formula & symmetry & method & result \\
\hline
CH2N5Rb & Pnma & r2SCAN+rVV10 & H 1s orbital occupancy per atom 0.5; occupied H 1s band centre relative to the VBM -7.28 eV \\
YbAlPO & Pmc21 & DFT-r2SCAN & P 3p orbital occupancy per atom 4.0; occupied P 3p band centre relative to the VBM -3.76 eV; O 2p orbital occupancy per atom 5.1; occupied O 2p band centre relative to the VBM -7.15 eV \\